Simulation summary

| formula | symmetry | method | result |
|---|---|---|---|
| Ta₄GeC₂N | P-6m2 | r²SCAN | mean Bader atomic volume of tantalum 11.9 Å^3; mean Bader atomic volume of germanium 19.0 Å^3; mean Bader atomic volume of carbon 11.1 Å^3; mean Bader atomic volume of nitrogen 12.1 Å^3 |
| Zr₂Fe₇ | C2/m | r²SCAN | mean Bader atomic volume of zirconium 14.0 Å^3; mean Bader atomic volume of iron 14.0 Å^3 |
| WPt₂Zn | P4/mmm | r²SCAN | mean Bader atomic volume of tungsten 13.2 Å^3; mean Bader atomic volume of platinum 17.5 Å^3; mean Bader atomic volume of zinc 10.8 Å^3 |
| ScFe₂NiC | P4/mmm | r²SCAN | mean Bader atomic volume of scandium 10.2 Å^3; mean Bader atomic volume of iron 13.0 Å^3; mean Bader atomic volume of nickel 13.3 Å^3; mean Bader atomic volume of carbon 9.4 Å^3 |